Calculated properties

formula; space group; case; method; remark; result
Au1 Ni2 Sn4; R3̄m, no. 166; cell and coordinates from the r²SCAN meta-GGA; r2SCAN + Boltzmann transport with a constant mean free path; not checked against measurements; "three-axis-averaged transverse orbital Δρ/ρ(0) at Bℓ = 100 T nm (ℓ the mean free path) 1.6 %; three-axis-averaged transverse orbital Δρ/ρ(0) at Bℓ = 1000 T nm (ℓ the mean free path) 48 %; orbital Δρ/ρ (B ∥ I, three-axis average, Bℓ = 100 T nm) 1.0 %; orbital Δρ/ρ (B ∥ I, three-axis average, Bℓ = 1000 T nm) 27 %"
indium gallium zinc oxide; R3m, no. 160; tin at the indium position (SnIn), ordered cell, q = +1, no phonon-electron scattering, isotropic average; r2SCAN + T-matrix and Boltzmann transport; "this method missed its lab check on dopants that give free carriers; the defect's scattering is probably a little low; the real, disordered material conducts heat much less well"; number density of defects degrading the 300 K lattice thermal conductivity by 10% 5e+20 cm⁻³
ordered Hf₀.₅Zr₀.₅O₂; Pc, no. 7; tungsten at the hafnium position (WHf), total spin moment of 2 μB in the 0 charge state and 3 μB in the -1 charge state; r2SCAN; such values missed their lab check; "relaxation energy in charge state 0, from the equilibrium geometry of charge state -1 1.31 eV; HR factor, q = 0, starting at the q = -1 geometry 43; effective vibrational quantum ħΩ at charge 0 along the generalized coordinate Q between charge states 0 and -1 26 meV; effective vibrational quantum ħΩ at charge -1 along the generalized coordinate Q between charge states 0 and -1 19 meV"
the gas-phase reaction TeH(OEt) → TeH(OH) + C2H4; -; -; CCSD(T)//PBE0-D3(BJ); not checked against measurements; enthalpy of reaction at 298 K 60.0 kJ mol⁻¹
reaction EtCpH* → (EtCp)* + H* on Ru/Si-terminated CsCl-type RuSi(110); -; EtCpH: 1-ethylcyclopentadiene; rev-vdW-DF2; -; "d_TS(C-H), breaking bond 1.54 angstrom; transition-state imaginary-mode wavenumber with immobile slab atoms, sign dropped 1080 1/cm; net atomic Bader charges summed over the adsorbate in the transition state -0.27 e; change in forward activation energy on including zero-point energy -0.22 eV"
4H-silicon carbide; P6₃mc, no. 186; carbon on the silicon site complexed with the hydrogen interstitial (C(Si)–Hᵢ), charge-state-specific ground-state geometry; DD-r2SCAN; not checked against measurements; "V_rel (q = 0) -2.7 Å^3; biaxial strain coefficient of the formation energy, (001) plane, tensile strain positive, charge state q = 0 2 meV/%; strain derivative of the defect formation energy for uniaxial stress along [100] (tensile strain positive), charge state 0, minimum over defect orientations -59 meV/%; strain derivative of the defect formation energy for uniaxial stress along [100] (tensile strain positive), charge state 0, maximum over defect orientations 119 meV/%"
hydroxylated (1̄11) surface of monoclinic HfO₂ with 2.3 terminal and 2.3 bridging OH groups per nm²; -; "Cl atom (in Cl3Hf; bonded to Hf, and to Hf of the surface; Cl-Hf 2.50 Å, Cl-surface Hf 2.69 Å) of the adsorbed product of the step O-H* + HfCl4 → O-HfCl3* + HCl, at a coverage of 0.76/nm²"; HSE06 ΔSCF on r2SCAN+rVV10 geometries; "its lab check passed, but had no case like this; the product may have lower forms"; Cl 2p3/2 XPS peak position on a binding-energy scale zeroed at the adsorbate-free surface's vacuum level and calibrated with one measured line 203.96 eV
Cd1 Ti2; I4/mmm, no. 139; cell and coordinates from the r²SCAN meta-GGA; PBEsol + Boltzmann transport with a constant mean free path; the same calculation in r2SCAN missed its lab check; "apparent carrier concentration from the magnitude of the mean Hall coefficient at 295 K 2.29 ×10²² cm⁻³; carrier Hall mobility normalised to a mean free path of 1 nm at 295 K 1.52 cm2/V·s"
five-coordinate site of α-AlF₃(011̄2); -; reaction AlCl2* + F* → Al vacancy + AlFCl2(g) at a top Al atom (originally bonded to 5 F), surface area of 1.92 nm² per cell; r2SCAN+rVV10; "not checked against measurements; a state may be metastable"; E_des(etch product) 4.61 eV
α-cristobalite SiO2(101) with 4.9 single silanols per nm²; -; "C atom (bonded to 3 H and O; one of 4 alike) of intact adsorbed Sn(OMe)4, coverage 0.61 per nm²"; PBEsol ΔSCF on r2SCAN+rVV10 geometries; its lab check passed, but had no case like this; C 1s XPS peak position on a binding-energy scale zeroed at the adsorbate-free surface's vacuum level and calibrated with one measured line 291.47 eV
Al2 Sc1; Fd3̄m, no. 227; chlorine interstitial (Clᵢ); r2SCAN + defect scattering theory; not checked against measurements; specific residual resistivity (dilute limit) 32.0 μΩ cm per at.%
pristine Ru(0001); -; "reaction Ru(PhEt)(Et-chd) → Ru(PhEt)* + Et-chd* (Ru(PhEt)(Et-chd) = (1-ethyl-1,4-cyclohexadiene)(ethylbenzene)ruthenium) at a full inhibitor layer of pyridine (bound by pyridine → pyridine*; 2.5 per nm²), in-plane cell area 1.57 nm², pressure of the gas 10 Pa"; transition-state theory on r2SCAN+rVV10; "not checked against measurements; from a constrained structure, not a true saddle; the inhibitors move aside, over an unknown barrier; with estimated vibrations"; "lg(A/s⁻¹) for the forward reaction of the adsorbed reactant, T = 250 °C 15.0; log10 k_fwd (k_fwd in s⁻¹, adsorbed reactant) at 250 °C -32.2"
aqueous oxidation of the Si-Si bond of SiH2(OH)-Si(SiH3)(GeH3)2 (a cluster model of SiGe) by peracetic acid; -; 3 additional explicit water molecules, 1 M etchant, single-step oxidation, alternative to the lowest pathway found; PBE0-D3(BJ)/SMD//B3LYP-D4; this method missed its lab check; Gibbs free energy barrier at 25 °C (largest rise from the reactants or any preceding minimum) 81.0 kJ mol⁻¹
an isolated pair of neutral H and Mg atoms; -; lowest electronic state found, classical scattering by the repulsive part of the potential, by centre-of-mass energy; scalar-relativistic ωB97M-V; not checked against measurements; "momentum-transfer cross section at 100 eV 0.562 Å²; momentum-transfer cross section at 300 eV 0.205 Å²; momentum-transfer cross section at 1000 eV 0.0579 Å²"
amorphous In-Ga-Zn oxide (In:Ga:Zn = 2:2:1); -; "O atom (bonded to 2 In and 1 Ga; 1.87 Å from the defect) at interstitial H (charge -1; as a hydroxyl; nearest metals Ga at 2.6 Å, In at 2.6 Å, Ga at 2.6 Å, In at 2.7 Å and Ga at 3.1 Å)"; r2SCAN; "such values missed their lab check; a learned potential made the glass; it may ionize in a larger cell; metals trap two of the electrons, and in HSE06 such forms are almost never as stable as charge +1"; "¹⁷O quadrupole coupling C_Q (eQV_zz/h) 3.69 MHz; electric-field-gradient (EFG) asymmetry η 0.81"
amorphous phase of In-Ga-Zn-O with 3:1:1 cation stoichiometry; -; Zn atom (bonded to 5 O at 1.97 to 2.15 Å), non-defective cell, melt-quench realization 2; LAK on r2SCAN geometries; "such values missed their lab check; a learned potential made the glass; the sign means little, as η is near 1"; electric quadrupole interaction constant C_Q(⁶⁷Zn) 22.2 MHz
substrate-free ZrO₂ film with a thickness of 3 cation layers, cut parallel to the (001) plane of the polar Pca21 crystal; -; polar axis along c, 2 H₂O adsorbed on each surface and 1 H⁺ transferred from the positive to the negative surface per 27 Å² cell; HSE06 on r2SCAN+rVV10 geometries; "this method missed its lab check; sensitive to the arrangement of H; the k-mesh can miss a band edge"; "E_vac − E_VBM(bulk) at the positive polar surface 6.91 eV; IP (bulk VBM, P⁻ surface) 6.53 eV"
cleavage of the CHBr–F bond in gas-phase CHFBr; -; -; ωB97M-V//ωB97X-D3(BJ); "not checked against measurements; a ground state's spin is unsure"; bond cleavage energy at 0 K 4.82 eV
gas-phase ligand exchange Ir(MeCp)(chd) + AlH3 → IrH(chd) + AlH2(MeCp); -; chd: 1,3-cyclohexadiene; ωB97X-D3(BJ); -; "S(TS) − ΣS(isolated starting reactants) at 298 K and 1 bar for step 1 of 2 on the singlet path -160.5 J/(mol K); zero-point energy contribution to the transition-state enthalpy relative to the separated reactants (singlet pathway, step 1 of 2) 6.5 kJ mol⁻¹"
wurtzite AlN with Sc on 25% of the cation sites; -; (0001) film at 0% biaxial strain, one quasi-random Al36Sc12N48 cell, single domain; PBEsol; not checked against measurements; out-of-plane d33,f of a substrate-clamped film 10.56 pm/V
amorphous phase of In-Ga-Zn-O with 2:1:3 cation stoichiometry; -; "O atom (neighbours Ga at 1.93 Å (which has 4 O), Zn at 2.02 Å (3 O), Zn at 2.13 Å (4 O), In at 2.14 Å (5 O); 2.79 Å from the defect) at an O vacancy holding one H (charge +1; as H on metal; the missing O was bonded to 1 In, 1 Ga and 2 Zn; nearest metals Ga at 1.8 Å, Zn at 2.0 Å, Zn at 2.4 Å, In at 2.6 Å and Zn at 3.5 Å)"; r2SCAN ΔSCF; "not checked against measurements; a learned potential made the glass; without the cell's charged background, about 0.2 eV higher per unit of positive charge"; O 1s core-level shift (CLS) from the mean O binding energy in the pristine film 0.72 eV
tetragonal KNbO₃(001) thin film (space group P4mm) with rhodium (001) top and bottom electrodes shorted together; -; 17 cation planes thick, ending in NbO2, fcc Rh strained to fit the film, abrupt single-domain model, planes counted from the interface that the polarization points away from; r2SCAN+rVV10; not checked against measurements; "average Bader charge of the cations in cation plane 7 2.86 e; average Bader charge of the cations in cation plane 8 0.83 e; average Bader charge of the cations in cation plane 9 2.86 e; average Bader charge of the cations in cation plane 10 0.83 e; average Bader charge of the cations in cation plane 11 2.86 e; average Bader charge of the cations in cation plane 12 0.83 e"
substitutional I atom in the top layer of Ta(110); -; I displaced from the lattice site after relaxation; rev-vdW-DF2; this method missed its lab check on pure metals; "formation energy of substitutional I on the Ta site relative to HI(g) − 1/2 H₂(g) and Ta(s) -1.67 eV; E_segr from a like site at 4.6 Å depth to this site (negative if exothermic) -3.33 eV"
aluminum; Fm3̄m, no. 225; Se replacing Al at the coherent twin interface with (111) twin plane; r2SCAN (VASP); -; ΔV_rel at a site remote from the fault plane 5.8 Å^3
an N dangling bond (backed by three Ga) near the interface of Si3N4 on the polar faces of GaN; -; 0.9 Å into the GaN from interface 2, the N face, (000-1), of GaN against Si3N4, total charge 0, reaction: N-H + H′2 → N-H′ + HH′; RPBE; "one path at one site in one model; not checked against measurements"; "E_a,fwd 2.10 eV; reverse barrier 1.38 eV; total-energy change from initial to final state 0.72 eV"
bare C54-TiSi2(001); -; "F atom (in F3S; bonded to S; F-S 1.73 Å) of reacted SF6 (split into F3S (on Si) and 3 × F (on Ti)), coverage 0.64 per nm²"; r2SCAN on r2SCAN+rVV10 geometries; "the thin slab distorts; the surface is metastable, as it has a lower form; other products may be lower; a charge-transfer final state, so the main line may lie higher"; "QTAIM charge of F in the presence of the core hole, including the hole's charge 0.02 e; gain in QTAIM electron population of the adsorbate due to the core hole (exaggerates the charge transfer) 0.72"
amorphous phase of In-Ga-Zn-O with 1:1:2 cation stoichiometry; -; O atom (bonded to 2 In and 2 Zn at 1.99 to 2.09 Å), non-defective cell, melt-quench realization 2; HSE06 on r2SCAN geometries; "such values missed their lab check; a learned potential made the glass; the sign means little, as η is near 1"; ¹⁷O quadrupole coupling C_Q (eQV_zz/h) -2.26 MHz
interstitially dissolved O at the [11̄0] symmetric tilt Σ3 (111) grain boundary in CsCl-type RhAl; -; preferred segregation site, areal solute density 1/0.61 nm⁻²; r2SCAN; -; "shortest O–Al interatomic distance involving the solute 1.76 angstrom; shortest O–Rh interatomic distance involving the solute 2.42 angstrom; V_Vor(O solute) 11.2 Å^3"
intermediate of the gas-phase ligand exchange Ti(N(CH3)2)2Cl2 + AlH3 → TiH(N(CH3)2)Cl2 + AlH2(N(CH3)2); -; singlet, with both the reactant and the product bonds; ωB97X-D3(BJ); -; "Al-N internuclear distance for the bond formed in going from reactants to products 1.93 angstrom; Al–N Mayer BO (bond made in the reaction) 0.65"
acid dissociation equilibrium C₅H₈O₂ ⇌ H⁺ + C₅H₇O₂⁻ in aqueous solution; -; ligand, in any protonation state: acetylacetonate; ωB97M-V/SMD//B3LYP-D4 with no outer waters and a literature proton hydration energy; "this method missed its lab check; the method's mean absolute error on like measurements is 3.0 log units"; "−log₁₀ K_a (T = 25 °C) 12.7; standard reaction Gibbs energy at 25 °C 72.5 kJ mol⁻¹"
H_i near the SiO₂/Si-strained Si₀.₅Ge₀.₅(001) interface; -; 0.4 Å from interface 1 in a-SiO₂, bonded to 1 Si for q = +1 and to 1 Si for q = -1; HSE06; "one site in one model; shallow levels aren't counted; includes a wider rearrangement of the stack"; "stable charge state at the VBM of Si₀.₅Ge₀.₅ 1 e; q(E_F = E_CBM), Si₀.₅Ge₀.₅ -1 e"
Pd3Bi; Pmma; r2SCAN structure, axes c < b < a; PBEsol + Boltzmann transport with a constant relaxation time; "the same calculation in r2SCAN missed its lab check on Hall coefficients for a constant mean free path; a component's sign depends on the scattering that is assumed"; "295 K ordinary Hall coeff. (low field, B along a, − for electrons, + for holes) 0.313 ×10⁻¹⁰ m³/C; 295 K ordinary Hall coeff. (low field, B along b, − for electrons, + for holes) -7.21 ×10⁻¹⁰ m³/C; 295 K low-field ordinary Hall coefficient (B along c, electrons negative, holes positive) -1.00 ×10⁻¹⁰ m³/C; direction-averaged ordinary low-field Hall coefficient R_H at 295 K (negative for electrons) -2.63 ×10⁻¹⁰ m³/C"